Calculated properties

ScZrPd₄Ga₂ [No. 187], neutral antisite Sc on the Zr sublattice, supercell size: 32 atoms, reference: pure elements by r²SCAN+SOC (remark: doubtful: it includes the strain energy of another functional's geometry) -> energy of formation -0.4 eV
Mg₃La₄ [No. 10], neutral La vacancy (14-fold site), 28-atom supercell, Mg-rich conditions by PBEsol -> energy of formation 1.0 eV
Ba₆SSe₃Te₂ [No. 12], neutral Ba self-interstitial, supercell size: 36 atoms, reference: pure elements by MACE-MPA-0 (machine-learned potential) -> energy of formation 2.2 eV
Y₃PdCu₂ [No. 123], neutral Cu vacancy, supercell size: 24 atoms, reference: pure elements by r²SCAN+SOC (remark: doubtful: it includes the strain energy of another functional's geometry) -> energy of formation 1.0 eV
TiAu₈ [No. 139], neutral Au vacancy (next to 10 Au and 2 Ti), 27-atom supercell, Au-rich conditions by PBEsol -> energy of formation 0.9 eV
ScInAl₂N₄ [No. 156], neutral Al vacancy (site 3 of 4), supercell size: 48 atoms, reference: pure elements by HSE06 (remark: doubtful: it includes the strain energy of another functional's geometry) -> energy of formation 9.2 eV
Ge₄Bi₃InTe₁₀ [No. 6], neutral antisite Ge on the Te sublattice (site 10 of 10), supercell size: 36 atoms, reference: pure elements by rVV10 -> energy of formation 1.2 eV
Hf₄GaC₂Se [No. 187], neutral Hf vacancy (site 1 of 2), supercell size: 32 atoms, reference: pure elements by GAM (remark: doubtful: it includes the strain energy of another functional's geometry) -> energy of formation 3.8 eV